DFT results

Q: What does MACE-MPA-0 (machine-learned potential) give for Fe₄Ni [C2/m, No. 12]?
A: The lowest Γ-point phonon frequency excluding acoustic modes (imaginary reported as negative) is 112.2 cm⁻¹.

Task: estimate the DFT-PBE result for Ga₂AsBi [P3m1, No. 156].
Answer: lowest Γ-point phonon frequency excluding acoustic modes (imaginary reported as negative) 33.67 cm⁻¹

Q: What does DFT-PBEsol give for CuGaS2 [P3m1]?
A: The lowest Γ-point phonon frequency excluding acoustic modes (imaginary reported as negative) is 57.27 cm⁻¹.

Q: What does DFT-PBEsol give for ordered In₀.₈Al₀.₂As [I4̄m2, No. 119]?
A: The lowest Γ-point phonon frequency excluding acoustic modes (imaginary reported as negative) is 35.44 cm⁻¹.

Task: estimate the PET-MAD-S 1.6 (machine-learned potential) result for Sc3In2N5 [C2/m].
Answer: lowest Γ-point phonon frequency excluding acoustic modes (imaginary reported as negative) 121.7 cm⁻¹

Task: estimate the PET-OMAD-S (machine-learned potential) result for SrAg₂Hg [Cmcm, No. 63].
Answer: lowest Γ-point phonon frequency excluding acoustic modes (imaginary reported as negative) 43.24 cm⁻¹

Task: estimate the PET-OMat-S (machine-learned potential) result for SrLaPd₄As₄ [C2/m, No. 12].
Answer: lowest Γ-point phonon frequency excluding acoustic modes (imaginary reported as negative) -39.87 cm⁻¹

Q: What does PET-OMat-S (machine-learned potential) give for BaYbPBr [R3m, No. 160] (remark: doubtful: it relaxed to a cell whose proportions differ from the given one's by over 8%)?
A: The lowest Γ-point phonon frequency excluding acoustic modes (imaginary reported as negative) is 72.49 cm⁻¹.

Q: What does MACE-MPA-0 (machine-learned potential) give for ZrPtSi₂ [Pmn2₁, No. 31]?
A: The lowest Γ-point phonon frequency excluding acoustic modes (imaginary reported as negative) is 50.58 cm⁻¹.

Q: What does PET-OMat-S (machine-learned potential) give for SnPtSe₄ [Imma, No. 74]?
A: The lowest Γ-point phonon frequency excluding acoustic modes (imaginary reported as negative) is 53.61 cm⁻¹.

Q: What does PET-OMat-S (machine-learned potential) give for VMoCo₂Si₂ [Pmn2₁, No. 31]?
A: The lowest Γ-point phonon frequency excluding acoustic modes (imaginary reported as negative) is 142.1 cm⁻¹.

Q: What does DFT-PBEsol give for ZrNb₂CN₂ [Immm, No. 71]?
A: The lowest Γ-point phonon frequency excluding acoustic modes (imaginary reported as negative) is 79.61 cm⁻¹.

Task: estimate the DFT-PBE result for Zr₃CN₂ [I4/mmm, No. 139].
Answer: lowest Γ-point phonon frequency excluding acoustic modes (imaginary reported as negative) 171.4 cm⁻¹

Task: estimate the PET-MAD-S 1.6 (machine-learned potential) result for TaWGe₂Si₂ [Amm2, No. 38].
Answer: lowest Γ-point phonon frequency excluding acoustic modes (imaginary reported as negative) 138.7 cm⁻¹

Q: What does rVV10 give for In2SeS [P63mc]?
A: The lowest Γ-point phonon frequency excluding acoustic modes (imaginary reported as negative) is 17.88 cm⁻¹.

Q: What does PET-MAD-S 1.6 (machine-learned potential) give for ordered Ta₀.₅Nb₀.₅P [Imm2, No. 44]?
A: The lowest Γ-point phonon frequency excluding acoustic modes (imaginary reported as negative) is 148.4 cm⁻¹.

Q: What does Stillinger-Weber (force field) give for Cd2Zn3S4Se [R3m]?
A: The lowest Γ-point phonon frequency excluding acoustic modes (imaginary reported as negative) is 50.01 cm⁻¹.

Q: What does DFT-PBEsol give for RuCoAl₂ [P4/mmm, No. 123]?
A: The lowest Γ-point phonon frequency excluding acoustic modes (imaginary reported as negative) is 183.1 cm⁻¹.

Q: What does MACE-MPA-0 (machine-learned potential) give for RhNi₂Al₃ [C2/m, No. 12]?
A: The lowest Γ-point phonon frequency excluding acoustic modes (imaginary reported as negative) is 93.97 cm⁻¹.

Q: What does DFT-PBE give for NiAuSn₈ [C222, No. 21]?
A: The lowest Γ-point phonon frequency excluding acoustic modes (imaginary reported as negative) is 39.09 cm⁻¹.

Task: estimate the MACE-MPA-0 (machine-learned potential) result for Fe5Ni2 [C2/m].
Answer: lowest Γ-point phonon frequency excluding acoustic modes (imaginary reported as negative) 100.8 cm⁻¹

Q: What does PET-OMat-S (machine-learned potential) give for CoNiB₂ [Pmn2₁, No. 31]?
A: The lowest Γ-point phonon frequency excluding acoustic modes (imaginary reported as negative) is 186.4 cm⁻¹.

Q: What does PET-MAD-S 1.6 (machine-learned potential) give for zinc tin diarsenide (ZnSnAs₂) [P3m1, No. 156]?
A: The lowest Γ-point phonon frequency excluding acoustic modes (imaginary reported as negative) is 48.25 cm⁻¹.

Task: estimate the PET-OMAD-S (machine-learned potential) result for ordered Ta₀.₅Nb₀.₅N [P6̄m2, No. 187].
Answer: lowest Γ-point phonon frequency excluding acoustic modes (imaginary reported as negative) 161.8 cm⁻¹

Q: What does DFT-PBE give for In₄P₂AsSb [Cm, No. 8]?
A: The lowest Γ-point phonon frequency excluding acoustic modes (imaginary reported as negative) is 39.27 cm⁻¹.

Q: What does MACE-MPA-0 (machine-learned potential) give for HfTiN2 [P-6m2]?
A: The lowest Γ-point phonon frequency excluding acoustic modes (imaginary reported as negative) is 179.7 cm⁻¹.

Q: What does PET-OMat-S (machine-learned potential) give for MnFe₂Ni₃ [Pmmm, No. 47]?
A: The lowest Γ-point phonon frequency excluding acoustic modes (imaginary reported as negative) is 93.11 cm⁻¹.

Q: What does DFT-r2SCAN give for CaMgGe [F4̄3m, No. 216]?
A: The lowest Γ-point phonon frequency excluding acoustic modes (imaginary reported as negative) is 207.4 cm⁻¹.

Q: What does DFT-PBEsol give for InGaS3 [R3c]?
A: The lowest Γ-point phonon frequency excluding acoustic modes (imaginary reported as negative) is 65.71 cm⁻¹.

Task: estimate the PET-OMAD-S (machine-learned potential) result for HfZrTiN₃ [Imm2, No. 44].
Answer: lowest Γ-point phonon frequency excluding acoustic modes (imaginary reported as negative) 151.9 cm⁻¹

Task: estimate the MACE-MPA-0 (machine-learned potential) result for Cd₂Hg₃Se₂Te₃ [Cm, No. 8].
Answer: lowest Γ-point phonon frequency excluding acoustic modes (imaginary reported as negative) 24.33 cm⁻¹

Task: estimate the PET-MAD-S 1.6 (machine-learned potential) result for ordered NbW₀.₅Mo₀.₅ [Cmmm, No. 65].
Answer: lowest Γ-point phonon frequency excluding acoustic modes (imaginary reported as negative) 84.33 cm⁻¹